Computed values

| crystal | symmetry | system | theory | result |
|---|---|---|---|---|
| Ru3Pt | Pm-3m | - | LAK | DOS within ~0.2 eV of EF 1.018 states/eV per atom; average band velocity magnitude at EF 5.991 10⁵ m/s |
| Al2B2N3Sb | P3m1 | - | RPBE | DOS within ~0.2 eV of EF 0.197 states/eV per atom |
| NbTaCSi | P4/mmm | on the lattice of HfTaCSi | PBE | DOS within ~0.2 eV of EF 0.551 states/eV per atom; average band velocity magnitude at EF 5.724 10⁵ m/s |
| elemental sulfur (S) | C2/m | - | PBE+D3(BJ) | DOS within ~0.2 eV of EF 0.191 states/eV per atom; average band velocity magnitude at EF 6.003 10⁵ m/s; energy relative to the P3221 phase 370.2 meV atom⁻¹ |